| Formula | Space group | System | Method | Remark | Result |
|---|---|---|---|---|---|
| ordered Ga0.125Al0.875N | No. 8 | Pt on the Ga site (Pt_Ga), alloy with an ordered atomic arrangement | r2SCAN with HSE06 band edges | a charge may not be stable | most positive stable charge state 3 e |
| a-InGaZnO4 at a low density of 5.53 g/cm³ | - | O atom (of a hydroxyl; neighbours Zn at 2.05 Å (which has 4 O), In at 2.16 Å (6 O), In at 2.57 Å (6 O); H at 0.968 Å; 0.97 Å from the defect) at interstitial H (charge +1; as a hydroxyl; nearest metals Zn at 2.4 Å, In at 2.6 Å, In at 2.7 Å, Ga at 2.9 Å and In at 3.4 Å), spectrum broadened by 1 eV, photon energies calibrated using the experimental ZnO peak | r2SCAN with a full core hole | not checked against measurements; a learned potential made the glass; includes a lasting rearrangement of the glass | O K-edge σ_abs at peak 1 of 2 1.35 Mb; cross section at the 2nd of 2 maxima in the O K-edge NEXAFS 0.81 Mb |
| wurtzite Al0.75Sc0.25N alloyed with Mg and Si at 4.17% and 4.17% of the cation sites, respectively | - | zero external stress, single Al32Sc12Si2Mg2N48 SQS cell, concerted ferroelectric switching via layered hexagonal geometry | r2SCAN+rVV10 | not checked against measurements | ΔE_sw (switching barrier) 122.7 meV per formula unit; energy of the polarization-reversed state with respect to the starting state, for a fixed dopant arrangement 9.1 meV per formula unit; P_s along c (ΔP/2) 116.3 μC/cm2 |
| amorphous In-Ga-Zn oxide (In:Ga:Zn = 4:1:1) | - | In atom (bonded to 5 O; 3.44 Å from the defect) at an O vacancy with one H 3.5 Å away (charge -1; as H on metal; the missing O was bonded to 2 In and 1 Ga; the metals nearest to the vacant site are In at 1.7 Å, In at 1.8 Å, In at 2.1 Å, In at 3.0 Å and In at 3.6 Å) | r²SCAN | such values missed their lab check, which had only other elements; a learned potential made the glass; it may ionize in a larger cell; metals trap two of the electrons, and in HSE06 such forms are almost never as stable as charge +1 | QCC C_Q for In-115 271 MHz; quadrupole asymmetry parameter η 0.85 |
| a-GaZnO (Ga:Zn = 1:5) | - | Ga atom (neighbours O at 1.81, 1.82 and 1.85 Å; H at 1.64 Å; nearest metal Zn at 2.90 Å; 1.64 Å from the defect) at an O vacancy holding two H (charge 0; as two H on metals; the missing O was bonded to 1 Ga and 3 Zn; nearest metals Ga at 1.6 Å, Zn at 2.1 Å, Zn at 2.2 Å, Zn at 3.0 Å and Zn at 3.5 Å) | LAK ΔSCF on r2SCAN geometries | not checked against measurements; a learned potential made the glass; includes a lasting rearrangement of the glass | Ga 2p core-level shift (CLS) from the mean Ga binding energy in the pristine film -0.06 eV |
| Pb2ZrTiO6 | R3m | interstitial Pt | DD-RSH-CAM | a lower state may be missing; spin-orbit coupling matters here, and is left out; less sure for a partly filled d or f shell; a charge may not be stable; an unsure finite-size correction; this method missed its lab check | (+5/+4) transition level above the valence band 0.21 eV; (+5/+4) transition level below the conduction band 4.21 eV |
| orthorhombic Hf0.5Zr0.5O2 capacitor with TiN(111) electrodes | - | F on O's site (1.4 Å outside the electrode's outer plane that the polarization points away from; nearest its centre are F at 0.0 Å, Ti at 2.2 Å and Ti at 2.2 Å) in a stack | PBEsol on r2SCAN geometries | atoms' shifts narrowly missed their lab check; one small model of the interface; atoms move off their sites; the stack's own moments are left out | initial-state contribution to the defect-induced Ti 2p binding-energy shift ΔE_B of an individual atom 2.2 Å from the defect center (algebraically lower of 2 distinct shifts at that distance) -0.11 eV; initial-state Ti 2p core-level shift (CLS) in binding energy due to the defect for a single atom at 2.2 Å from its centre (higher in value of 2 inequivalent sites there) 0.17 eV; Hf 4f ΔBE due to the defect (initial state, single atom, r = 2.3 Å from the defect centre) 0.28 eV; Hf 4f ΔBE due to the defect (initial state, single atom, r = 2.4 Å from the defect centre) -0.06 eV; O 1s ΔBE due to the defect (initial state, single atom, r = 2.4 Å from the defect centre) -0.20 eV; O 1s ΔBE due to the defect (initial state, single atom, r = 2.6 Å from the defect centre) -0.06 eV |
| hafnium carbide HfC | No. 225 | Re impurity, element-rich limits at μ_i = μ_i(pure element) or where a vacancy formation energy reaches zero, other compounds neglected | PBEsol on r2SCAN geometries | not checked against measurements | Q_int (equilibrium, Hf-rich, from the most stable site) 8.40 eV; Q_int (equilibrium, C-rich, from the most stable site) 9.61 eV |
| Mo3Al | Pm-3n | Co migration by the vacancy mechanism, on Mo's site, paired with a vacancy of Mo | PBEsol on r2SCAN geometries | not checked against measurements | solute–vacancy binding energy (positive = attractive) 0.43 eV |
| Si–Si bond cleavage in the silicon cluster model Si(SiH3)2F-SiH3 by OH⁻ in the presence of N(CH3)4⁺ in aqueous solution | - | reactants plus 3 explicit H2O, preformed etchant complex conc. 1 M, associative mechanism | r2SCAN-D4/SMD//B3LYP-D4 | this method missed its lab check; the change with temperature is unreliable | log10(k_Eyring/s⁻¹) per bond at 80 °C with 1 mol/L pre-associated etchant 8.3 |
| second transition state in the aqueous cleavage of the Si-O bond of SiF-O at a bridgehead of the cage Si(OSiH2O)3SiH (a cluster model of SiO2) by HF2⁻ | - | 3 further explicit waters, etchant at 1 mol/L, associative path; at this point: Si-O breaks and H transfer | B3LYP-D4/C-PCM | - | silicon–oxygen separation along the bond to the leaving group 2.224 Å; imaginary frequency (absolute value) 141 cm⁻¹ |
| t-Hf0.5Zr0.5O2 (101) slab in vacuum (P42/nmc, 6 cation layers) | - | 3.6 x 3.6 x 5.2 Å reference cell for hkl, interleaved Hf and Zr planes, top and bottom surfaces each with 2 H2O adsorbed per 45 Å² cell | LDA on r2SCAN+rVV10 geometries | not checked against measurements; sensitive to the arrangement of H | abs. face-to-face vacuum-level offset 0.27 eV |